Computed values

Zn<sub>2</sub>Si<sub>3</sub>O<sub>8</sub> (C2/m), N on the O site (site 1 of 4), site fraction 1/24; DFT (PBEsol); substitutional energy: 4.47 eV
Zn<sub>4</sub>FeHf (F-43m), Ta on the Hf site, site fraction 1/4; DFT (PBEsol) (remark: doubtful); substitutional energy: 1.56 eV
Ca<sub>3</sub>N (P6<sub>3</sub>/mcm), O on the N site, site fraction 1/6; DFT (r2SCAN); substitutional energy: -3.39 eV
TeOSe (P2<sub>1</sub>/m), Sb on the Se site, site fraction 1/8; HSE06+D3(BJ) (remark: doubtful: it includes the strain energy of another functional's geometry); substitutional energy: 1.39 eV
Nb<sub>3</sub>B<sub>2</sub> (P4/mbm), S on the B site, site fraction 1/12; DFT (PBEsol); substitutional energy: -0.03 eV
Li<sub>3</sub>Mg (Pm-3m), Pb on the Li site, site fraction 1/24; PET-OMat-S (machine-learned potential); substitutional energy: -1.19 eV
Ru<sub>6</sub>NbTa<sub>2</sub>Ti<sub>3</sub> (Fmm2), Hf on the Ti site (site 3 of 3), site fraction 1/6; r2SCAN+D3(BJ); substitutional energy: 0.18 eV
Pd<sub>2</sub>Ta (Immm), Bi on the Ta site, site fraction 1/9; optB88-vdW (remark: doubtful: it includes the strain energy of another functional's geometry); substitutional energy: 2.54 eV
Sn<sub>3</sub>Ti<sub>5</sub> (P6<sub>3</sub>/mcm), Mn on the Ti site (15-fold site), site fraction 1/20; DFT (r2SCAN); substitutional energy: 0.74 eV
AlNi<sub>3</sub>Co<sub>3</sub>Nb (Amm2), Sn on the Al site, site fraction 1/4; hybrid DFT (HSE06) (remark: doubtful: the cells may be in different spin or electronic states, so their differences needn't come from the stated change); substitutional energy: 0.90 eV
cinnabar (HgS) (P3<sub>2</sub>21), Nb on the Hg site, site fraction 1/12; hybrid DFT (HSE06) (remark: doubtful: it includes the strain energy of another functional's geometry); substitutional energy: 0.91 eV
AlIn<sub>3</sub>AsSb<sub>3</sub> (P3m1), Sn on the Al site, site fraction 1/4; PET-MAD-S 1.6 (machine-learned potential); substitutional energy: 0.68 eV
Ag<sub>2</sub>Ca (Imma), Zr on the Ca site, site fraction 1/8; optB86b-vdW (remark: doubtful: it includes the strain energy of another functional's geometry); substitutional energy: 1.70 eV
PdPt<sub>2</sub>Si<sub>4</sub> (R-3m), Au on the Pt site, site fraction 1/8; hybrid DFT (HSE06) (remark: doubtful: it includes the strain energy of another functional's geometry); substitutional energy: 2.16 eV
AsO<sub>2</sub>, Se on the O site (site 1 of 3) in a sheet, site fraction 1/16; MACE-MPA-0 (machine-learned potential); substitutional energy: 2.74 eV
Cu<sub>8</sub>ZrMg<sub>3</sub> (P3m1), Co on the Cu site (site 1 of 4), site fraction 1/24; SevenNet-l3i5 (machine-learned potential); substitutional energy: 0.42 eV
Sn<sub>3</sub>Pb<sub>4</sub>Se<sub>2</sub>Te<sub>5</sub> (Cm), Na on the Pb site (site 4 of 4), site fraction 1/12; vdW-DF3-opt1; substitutional energy: -0.61 eV
Mo<sub>2</sub>Ti<sub>4</sub>Si<sub>5</sub> (C2/c), Ge on the Si site (next to 4 Mo, 3 Si and 3 Ti), site fraction 1/20; hybrid DFT (HSE06) (remark: doubtful: it includes the strain energy of another functional's geometry); substitutional energy: 0.51 eV
Al<sub>4</sub>PAs<sub>2</sub>Sb (Amm2), Te on the As site, site fraction 1/12; DFT (r2SCAN) (remark: doubtful); substitutional energy: 1.15 eV
chalcopyrite CuGaTe2 (I-42d), Mn substituting for Ga, 1 in 10; DFT (PBEsol); substitutional energy: 0.98 eV
PbSnSeTe (R-3m), As substituting for Te (next to 6 Pb), 1 in 8; DFT (r2SCAN) (remark: doubtful); substitutional energy: 1.03 eV
RuTa<sub>2</sub> (P-3m1), Nb on the Ta site (next to 5 Ru and 3 Ta), site fraction 1/24; DFT (PBEsol); substitutional energy: 0.16 eV
Mn<sub>3</sub>CrMo<sub>2</sub> (R-3m), W on the Mo site, site fraction 1/8; mBEEF (remark: doubtful: it includes the strain energy of another functional's geometry); substitutional energy: -1.64 eV
CoRu<sub>3</sub>Ca<sub>2</sub>B<sub>4</sub> (P-4m2), N on the B site (next to 4 Ru), site fraction 1/16; hybrid DFT (HSE06); substitutional energy: 0.94 eV